the gas-phase dissociative ionization e⁻ + WF(OH) → WF + OH⁺ + 2 e⁻ | B2GP-PLYP-D3(BJ)//ωB97X-D3(BJ) (remark: not checked against measurements; a ground state's spin is unsure) | thermodynamic energy threshold E_thr at 0 K: 18.52 eV